Cd$_{2}$Zn$_{5}$S$_{4}$Se$_{3}$ [R3m] was studied in PET-OMat-S (machine-learned potential), where its energy of formation equals -0.7 eV per atom.
ZrCu8 [I4/mmm] was studied in SevenNet-l3i5 (machine-learned potential), where its shear modulus (Hill average) equals 28.27 GPa, its Young's modulus (Hill average) equals 78.34 GPa, its elastic constant C11 equals 144.4 GPa, its elastic constant C12 equals 84.03 GPa, its elastic constant C13 equals 107.9 GPa and its elastic constant C33 equals 144.9 GPa.
Within HSE06+D3, SnPt$_{2}$SSe$_{5}$ [P3m1] is found to have a volume of 22 Å³ per atom.
Co$_{2}$Sn$_{3}$ [P-4c2] was studied in PBEsol, where its lattice constant a equals 6.029 Å, its lattice constant c equals 9.628 Å, its density equals 8.997 g/cm³, its mean distance to the nearest neighbour equals 2.524 Å, its shortest distance from Co to its first shell of neighbours equals 2.517 Å and its longest distance from Co to its first shell of neighbours equals 2.680 Å.